Calculated properties

rhombohedral LaHfP2 [#166]
functional: DFT (r2SCAN)
DOS within ~0.2 eV of E_F: 0.353 states/eV per atom
Fermi-surface average of v_F: 6.746 10⁵ m/s
isotropically averaged Drude plasma energy: 4.735 eV
intraband plasma frequency ω_p (E ∥ ab): 4.799 eV
Drude ħω_p (c-axis component): 4.606 eV
product of resistivity and electron mean free path, averaged over directions: 16.20 10⁻¹⁶ Ω m²